First-principles data

compound & symmetry & functional & calculated band gap [eV] \\
\hline
BaMg8Cd3S12 & P1 & r2SCANh & 3.55 \\
NbPt2Zn & I4/mmm & DFT (r2SCAN) & 0.00 \\